{"formula": "orthorhombic Ir2Al5", "sg": "No. 66", "xc": "r2SCAN", "mean Bader charge on iridium atoms [e]": -4.73, "mean Bader charge on aluminum atoms [e]": 1.89}